monoclinic Cd6S3Se2Te (space group Cm), ε_[010] = -0.8%, uniaxial by PBEsol => distance from Te to its farthest first-shell neighbor 2.786 Å, average transverse strain 0.285 %